Simulation summary

SOGGA run on Ru3Rh2CoAl6 (space group C2/m), Ag substituting for Ru (site 1 of 2), 1 in 6 (remark: doubtful: it includes the strain energy of another functional's geometry) finished: substitution energy = 0.85 eV
LDA run on Al3Ga5Sb8 (space group Cmm2), Se_Sb defect (next to 3 Al and 1 Ga), 1 in 16 (remark: doubtful: it includes the strain energy of another functional's geometry) finished: substitution energy = -0.21 eV